Simulation summary

When the reaction O-ZnMe* + NH3 → O-Zn(NH2)* + CH4 (co-reactant's ligand exchange; following O-H* + ZnMe2 → O-ZnMe* + CH4; the grafted Zn is bonded to one O of the surface) on SiO<sub>2</sub>(101) (α-cristobalite, 4.9 single silanols/nm²) (periodic cell with a 1.63 nm² cross section) is calculated with transition-state theory on RPBE//r2SCAN+rVV10 (remark: r2SCAN+rVV10 missed its lab check on barriers), the log10(k/s⁻¹) from the adsorbed state at 300 °C is 2.9 and the log10(k/s⁻¹) from the adsorbed state at 400 °C is 4.2.